r2SCAN+rVV10 predicts that tetragonal (P42/nmc) Hf0.5Zr0.5O2 with Ta on 6.25% of the cation sites and N on 3.12% of the anion sites (stress-free, one quasi-random Hf15Zr15Ta2O62N2 cell) (remark: the cell is held, and may deform if free) has an effective polar phonon frequency of 187 cm⁻¹.